Ti$_4$La$_3$CaO$_{12}$ (space group Pm, no. 6) | PBEsol+U | highest infrared-active longitudinal optical mode frequency: 698 cm⁻¹